TASK run on O-vacancy defect near the interface of an amorphous Al2O3 film on amorphous InGaZn4O7, 1.9 Å into the amorphous Al2O3 from interface 1, at a site bonded to 4 Al (remark: one site in one model; shallow levels aren't counted; a lower structure may be missing) finished: only stable charge state within the gap of amorphous InGaZn4O7 = 2 e
hybrid DFT (HSE06) run on hydrogen interstitial close to the amorphous HfO2/amorphous InGaZn4O7 interface, 1.1 Å into the amorphous InGaZn4O7 from interface 1, bonded to 1 O at charge +1, bonded to 1 Hf + 1 Zn at charge -1 (remark: one site in one model; shallow levels aren't counted) finished: only stable charge state within the gap of amorphous InGaZn4O7 = 1 e